Calculated properties

We ran B3LYP-D4/C-PCM with no outer waters on the uncharged aqueous species [NbO(C6H5O2)(OH)2(H2O)] (distorted octahedral, singlet, ligand bound by 1 phenolic O and 1 phenolic OH, protonated at coordinated phenolic O; ligand, in any protonation state: catecholate) and found that its bond length from Nb to the ligand's phenolic O is 2.006 Å, its bond length from Nb to the ligand's phenolic OH is 2.474 Å, its niobium–oxo bond distance is 1.736 angstrom, its r(Nb-OH) is 1.951 angstrom and its bond length R(Nb–OH₂) is 2.292 angstrom.